Computed values

harmonic transition-state theory on rev-vdW-DF2 predicts that the reaction Al(CH3CH(CH2)CH3)F* → AlF* + CH3CH(CH2)CH3* on Al/Ni-terminated NiAl(110) (remark: this method missed its lab check on barriers) has a base-10 logarithm of the forward reaction rate constant in s⁻¹ at 200 °C of 4.1, a base-10 logarithm of the forward reaction rate constant in s⁻¹ at 300 °C of 5.5, a base-10 logarithm of the forward reaction rate constant in s⁻¹ at 400 °C of 6.6 and a lg(k_rev/s⁻¹) at 300 °C, site-normalised, unit coverages of 11.4.
harmonic transition-state theory on rev-vdW-DF2 predicts that the reaction Ir(CH3C(CH2)CH3)(CO)3* → Ir(CO)3* + CH3C(CH2)CH3* on Al/Ir-terminated IrAl(110) (remark: this method missed its lab check on barriers; no saddle, and the path may rise further) has a base-10 logarithm of the forward reaction rate constant in s⁻¹ at 200 °C of 11.4, a base-10 logarithm of the forward reaction rate constant in s⁻¹ at 300 °C of 11.7, a base-10 logarithm of the forward reaction rate constant in s⁻¹ at 400 °C of 11.9 and a lg(k_rev/s⁻¹) at 300 °C, site-normalised, unit coverages of 7.2.
harmonic transition-state theory on r2SCAN+rVV10//rev-vdW-DF2 predicts that the conversion of adsorbed Ti(NH2)Cl3 to adsorbed Ti(HCl)(NH)Cl2 on the N/Ti-terminated TiN(100) surface (remark: the same calculation in rev-vdW-DF2 missed its lab check on barriers) has a base-10 logarithm of the forward reaction rate constant in s⁻¹ at 200 °C of -15.0, a base-10 logarithm of the forward reaction rate constant in s⁻¹ at 300 °C of -9.7, a base-10 logarithm of the forward reaction rate constant in s⁻¹ at 400 °C of -5.9 and a log10(k_rev/s⁻¹) at 300 °C of 10.9.
harmonic transition-state theory on rev-vdW-DF2 predicts that the reaction of surface-bound C6H6 with one oxygen adatom to yield an adsorbed CCHCHCHCHCH ring and adsorbed OH on the (110) face of molybdenum (remark: this method missed its lab check on barriers) has a log10(k_f/s⁻¹) at 200 °C, per site at unit coverages of -2.1, a log10(k_f/s⁻¹) at 300 °C, per site at unit coverages of 0.5, a log10(k_f/s⁻¹) at 400 °C, per site at unit coverages of 2.4 and a lg(k_rev/s⁻¹) at 300 °C, site-normalised, unit coverages of 11.4.
harmonic transition-state theory on RPBE//rev-vdW-DF2 gives the reaction CHCHCHCHCHCH* + O* → CHCHCHCHCHC* + OH* on Rh(111) a log10(k_f/s⁻¹) at 200 °C, per site at unit coverages of -0.9, a log10(k_f/s⁻¹) at 300 °C, per site at unit coverages of 1.6, a log10(k_f/s⁻¹) at 400 °C, per site at unit coverages of 3.4 and a lg(k_rev/s⁻¹) at 300 °C, site-normalised, unit coverages of 2.5.
harmonic transition-state theory on rev-vdW-DF2 gives the reaction Ni(EtCp)2* + H* → Ni(EtCp)* + EtCpH* on Ni-terminated δ-Ni2Si(100) (axes b < a < c) (EtCpH: 1-ethylcyclopentadiene) (remark: this method missed its lab check on barriers; the path may rise further; only an estimate, as no saddle converged) a log10(k_f/s⁻¹) at 200 °C, per site at unit coverages of 3.0, a log10(k_f/s⁻¹) at 300 °C, per site at unit coverages of 4.7, a log10(k_f/s⁻¹) at 400 °C, per site at unit coverages of 5.9 and a lg(k_rev/s⁻¹) at 300 °C, site-normalised, unit coverages of -17.8.
harmonic transition-state theory on RPBE//rev-vdW-DF2 predicts that CH3CHCH3(ads) → CH3CCH3(ads) + H(ads) on Si-terminated tetragonal WSi2(112) (remark: the barrier may be too low, as DFT didn't follow the whole path) has a base-10 logarithm of the forward reaction rate constant in s⁻¹ at 200 °C of -6.3, a base-10 logarithm of the forward reaction rate constant in s⁻¹ at 300 °C of -3.1, a base-10 logarithm of the forward reaction rate constant in s⁻¹ at 400 °C of -0.8 and a lg(k_rev/s⁻¹) at 300 °C, site-normalised, unit coverages of 3.1.
harmonic transition-state theory on RPBE//rev-vdW-DF2 gives the reaction Hf(N(CH3)2)2N* → Hf(N(CH3)2)2* + N* on Hf/N-terminated HfN(100) (remark: the program warned about an electronic state) a base-10 logarithm of the forward reaction rate constant in s⁻¹ at 200 °C of -19.7, a base-10 logarithm of the forward reaction rate constant in s⁻¹ at 300 °C of -13.9, a base-10 logarithm of the forward reaction rate constant in s⁻¹ at 400 °C of -9.8 and a lg(k_rev/s⁻¹) at 300 °C, site-normalised, unit coverages of 7.2.